Formula; Case; Functional; Remark; Energy change on moving the solute from its most stable bulk Cu site to the most stable segregation site (negative if bound) [eV]
cobalt at a Σ5 coincidence-site-lattice symmetric tilt boundary in fcc Cu, (310) plane and [001] tilt axis; 1.24 solute atoms per nm²; r2SCAN; "this method missed its lab check; the functionals disagree on the sign"; -0.10